Calculated properties

DFT-PBEsol gives Mg14VGa (Amm2) an E_f of 0.07 eV atom⁻¹.
DFT (LDA) predicts that LaBiAl2O6 (#125) has a hole effective mass mh* harmonically averaged over directions of 1.019 m0.